r²SCAN run on amorphous InGaZnO₄ generated with a cooling rate of 270 K/ps, O atom (bonded to 2 Ga and 1 Zn; 3.40 Å from the defect) at interstitial H (charge -1; as H on metal; nearest metals Ga at 1.6 Å, Zn at 2.5 Å, Zn at 2.8 Å, Ga at 3.1 Å and Ga at 3.2 Å) (remark: such values missed their lab check; a learned potential made the glass; usually not the lowest form at this charge) finished: ¹⁷O quadrupolar coupling constant C_Q = 5.96 MHz, electric field gradient asymmetry parameter = 0.63
HSE06 on r²SCAN geometries run on amorphous In-Ga-Zn oxide (In:Ga:Zn = 3:1:2), O atom (bonded to 3 In and 1 Ga; to 2 In and 1 Ga without the defect; 2.89 Å from the defect) at an O vacancy (charge 0; the missing O was bonded to 2 In and 2 Zn; nearest metals Zn at 1.7 Å, In at 2.0 Å, Zn at 2.3 Å, In at 2.5 Å and In at 3.2 Å) (remark: such values missed their lab check; a learned potential made the glass; it may ionize in a larger cell) finished: ¹⁷O quadrupolar coupling constant C_Q = 3.13 MHz
r²SCAN run on amorphous In-Ga-Zn oxide (In:Ga:Zn = 1:3:2), O atom (bonded to 2 Ga and 1 Zn; 3.49 Å from the defect) at interstitial H (charge -1; as H on metal; nearest metals Ga at 1.6 Å, Ga at 2.5 Å, Zn at 2.8 Å, Zn at 2.9 Å and Zn at 3.4 Å) (remark: such values missed their lab check; a learned potential made the glass; usually not the lowest form at this charge; includes a lasting rearrangement of the glass) finished: ¹⁷O quadrupolar coupling constant C_Q = -4.41 MHz, electric field gradient asymmetry parameter = 0.71
LAK on r²SCAN geometries run on amorphous Ga-Zn-O with Ga:Zn = 2:1, O atom (bonded to 1 Ga and 3 Zn at 1.91 to 2.10 Å), pristine structure from quench run 1 (remark: such values missed their lab check; a learned potential made the glass; the sign means little, as η is near 1) finished: ¹⁷O quadrupolar coupling constant C_Q = -1.17 MHz
LAK on r²SCAN geometries run on non-crystalline In–Ga–Zn oxide with [In]:[Ga]:[Zn] = 4:1:1, O atom (bonded to 3 In and 1 Ga; 3.79 Å from the defect) at an O vacancy (charge +2; the missing O was bonded to 2 In and 2 Ga; nearest metals Ga at 2.2 Å, In at 2.3 Å, In at 2.5 Å, Ga at 2.8 Å and Zn at 3.3 Å) (remark: such values missed their lab check; a learned potential made the glass; includes a lasting rearrangement of the glass) finished: ¹⁷O quadrupolar coupling constant C_Q = -2.13 MHz
HSE06 on r²SCAN geometries run on amorphous In2O3, O atom (neighbours In at 2.10 Å (which has 4 O), In at 2.12 Å (5 O), In at 2.21 Å (5 O); 2.67 Å from the defect) at an O vacancy holding one H (charge +1; as H on metal; the missing O was bonded to 3 In; nearest metals In at 2.2 Å, In at 2.2 Å, In at 2.3 Å, In at 3.8 Å and In at 3.8 Å) (remark: such values missed their lab check; a learned potential made the glass) finished: ¹⁷O quadrupolar coupling constant C_Q = 5.45 MHz, electric field gradient asymmetry parameter = 0.27
r²SCAN run on non-crystalline In–Ga–Zn oxide with [In]:[Ga]:[Zn] = 2:1:2, O atom (bonded to 2 In and 1 Zn; to 2 In and 2 Zn without the defect; 2.90 Å from the defect) at interstitial H (charge -1; as H on metal; nearest metals Zn at 1.5 Å, Zn at 1.9 Å, Zn at 2.3 Å, In at 2.7 Å and Zn at 3.3 Å) (remark: such values missed their lab check; a learned potential made the glass; usually not the lowest form at this charge; includes a lasting rearrangement of the glass) finished: ¹⁷O quadrupolar coupling constant C_Q = 3.44 MHz, electric field gradient asymmetry parameter = 0.44
HSE06 on r²SCAN geometries run on amorphous Ga-Zn-O with Ga:Zn = 5:1, O atom (bonded to 3 Ga; 2.66 Å from the defect) at an O vacancy holding two H (charge 0; as two H on metals; the missing O was bonded to 2 Ga and 2 Zn; nearest metals Zn at 1.8 Å, Ga at 2.0 Å, Ga at 2.1 Å, Zn at 2.3 Å and Ga at 3.3 Å) (remark: such values missed their lab check; a learned potential made the glass) finished: ¹⁷O quadrupolar coupling constant C_Q = 5.62 MHz
r²SCAN with semicore states run on amorphous In-Zn oxide (In:Zn = 1:3), O atom (bonded to 1 In and 3 Zn at 1.88 to 2.22 Å), defect-free, quenched sample 1 (remark: such values missed their lab check; a learned potential made the glass) finished: ¹⁷O quadrupolar coupling constant C_Q = 2.88 MHz
HSE06 on r²SCAN geometries run on non-crystalline In–Ga–Zn oxide with [In]:[Ga]:[Zn] = 5:1:6, O atom (bonded to 4 Zn; 3.90 Å from the defect) at an O vacancy (charge 0; the missing O was bonded to 1 In, 1 Ga and 2 Zn; nearest metals Ga at 1.5 Å, In at 2.0 Å, Zn at 2.1 Å, Zn at 2.8 Å and Zn at 2.9 Å) (remark: such values missed their lab check; a learned potential made the glass) finished: ¹⁷O quadrupolar coupling constant C_Q = 2.14 MHz
r²SCAN run on non-crystalline In–Ga–Zn oxide with [In]:[Ga]:[Zn] = 10:1:1, O atom (bonded to 3 In; 3.74 Å from the defect) at an O vacancy (charge +2; the missing O was bonded to 3 In; nearest metals In at 1.9 Å, In at 2.2 Å, In at 2.6 Å, In at 3.5 Å and In at 3.7 Å) (remark: such values missed their lab check; a learned potential made the glass; the structure isn't a minimum in HSE06; includes a lasting rearrangement of the glass) finished: ¹⁷O quadrupolar coupling constant C_Q = 3.81 MHz, electric field gradient asymmetry parameter = 0.72
LAK on r²SCAN geometries run on non-crystalline In–Ga–Zn oxide with [In]:[Ga]:[Zn] = 2:3:1, O atom (bonded to 1 In, 1 Ga and 2 Zn at 1.88 to 2.20 Å), pristine structure from quench run 2 (remark: such values missed their lab check; a learned potential made the glass) finished: ¹⁷O quadrupolar coupling constant C_Q = -3.42 MHz
r²SCAN run on non-crystalline In–Ga–Zn oxide with [In]:[Ga]:[Zn] = 3:2:1, O atom (bonded to 3 In and 1 Zn; 2.73 Å from the defect) at interstitial H (charge -1; as H on metal; nearest metals Zn at 1.8 Å, In at 1.9 Å, Ga at 2.9 Å, Zn at 3.1 Å and In at 3.1 Å) (remark: such values missed their lab check; a learned potential made the glass; usually not the lowest form at this charge) finished: ¹⁷O quadrupolar coupling constant C_Q = 3.52 MHz, electric field gradient asymmetry parameter = 0.12